DFT (r2SCAN) gives Cl2O8Pr2Zr3 [Pbcn, no. 60] (remark: 4f levels left out) a calculated E_gap of 4.88 eV. DFT (r2SCAN) predicts that ordered CdSn0.5Ge0.5P2 [I-4, no. 82] has a calculated E_gap of 1.00 eV. hybrid DFT (HSE06) predicts that Al2O6Sr3 [P2_1, no. 4] has a calculated E_gap of 4.65 eV. In the lab, Al2O6Sr3 (Pa-3) shows a band gap of 6.3 eV. hybrid DFT (HSE06) predicts that Cs2F6InNa [Fm-3m, no. 225] has a calculated E_gap of 7.82 eV. hybrid DFT (HSE06) predicts that LiO6TaTe [R3, no. 146] has a calculated E_gap of 4.42 eV. r2SCAN+rVV10 gives InSbTe3 [R3m] a calculated E_gap of 0.11 eV. DFT (r2SCAN) gives CdCsInTe3 [Cmcm, no. 63] a calculated E_gap of 0.53 eV. As measured, CdCsInTe3 (C2/c) has a band gap of 1.78 eV (direct). an optimally tuned hybrid with spin-orbit coupling predicts that AlNbBr8 [Cmcm] has a calculated E_gap of 3.87 eV. hybrid DFT (HSE06) gives RaMn2P2 [I4/mmm] a calculated E_gap of 1.13 eV. hybrid DFT (HSE06) predicts that Cu2ZnSnTe2Se2 [C2] has a calculated E_gap of 0.57 eV. r2SCAN+U gives YCu8Mn7O16 [P-1] a calculated E_gap of 0.71 eV. DFT (r2SCAN) gives Ti6Al2O [Fm-3m] a calculated E_gap of 0.00 eV. hybrid DFT (HSE06) gives Gd2O4Sr [Pnma, no. 62] a calculated E_gap of 5.10 eV. hybrid DFT (HSE06) predicts that KScSe4 [P4/nbm, no. 125] has a calculated E_gap of 0.90 eV. DFT (r2SCAN) predicts that CuLuS2 [Pnma, no. 62] has a calculated E_gap of 1.93 eV. r2SCAN+rVV10 predicts that CuNb4Se8 [P63/mmc] has a calculated E_gap of 0.00 eV.